Formula & Symmetry & Case & Theory & Remark & Result \\
\hline
Ir & - & substitutional tantalum atom, on 1 of 27 sublattice sites & r²SCAN & - & energy of substitution -2.7 eV \\
F1 Na3 Te1 & Pm-3m & - & WC & - & incompressibility 30 GPa \\
Ge1 Mo1 Ru1 & P-6m2 & - & GGA-PBEsol & - & average volume per atom 14 Å³/atom \\
Cu1 Pd6 Pt1 & Fm-3m & neutral palladium vacancy defect, 32 atoms per supercell, pure elements as reference & r²SCAN & doubtful & formation enthalpy 1.2 eV \\